DFT results

Within r²SCAN+rVV10, Ag6 Au1 Sn1 (space group Pmm2, #25) is found to have an atomic volume of 18 Å3/atom.
B1 Ga7 N8 (space group Cm, #8) was studied in r²SCAN+rVV10, where its atomic volume equals 11 Å3/atom.